Simulation summary

Compound & Space group & Theory & Remark & Formation energy [eV/atom] \\
\hline
C$_8$CrMo$_4$NbW$_2$ & Cm, monoclinic & MACE-MPA-0 (machine-learned potential) & - & -0.1 \\
Te$_3$TiZr & P2$_1$/m, monoclinic & r2SCAN & - & -1.0 \\
FH$_5$Rb$_2$Si & I4mm, tetragonal & revTPSS & doubtful: it includes the strain energy of another functional's geometry & -0.8 \\
HgMgSe$_2$ & Pmn2$_1$, orthorhombic & mBEEF & - & -0.8 \\
InGa2Te3 & C2/m & PET-OMAD-S+D3(BJ) (machine-learned potential) & - & -0.2 \\
Ge$_2$NSc$_2$Ti$_2$ & I4/mmm, tetragonal & LDA & doubtful: it includes the strain energy of another functional's geometry & -1.3 \\
Ag$_2$Ga$_2$SeTe$_3$ & Fmm2, orthorhombic & HSE06 & doubtful: it includes the strain energy of another functional's geometry & -0.4 \\
α-GaBr2 & Pnna & SOGGA & doubtful: it includes the strain energy of another functional's geometry & -0.8 \\
GePdZr & Pnma, orthorhombic & LDA & doubtful: it includes the strain energy of another functional's geometry & -1.0 \\
InKSe & Cmcm, orthorhombic & MACE-MPA-0 (machine-learned potential) & - & -0.8 \\
AlAs$_2$Ga$_2$P & Imm2, orthorhombic & r2SCAN & - & -0.5 \\
RuV$_8$ & I4/mmm, tetragonal & r2SCAN+SOC & - & -0.2 \\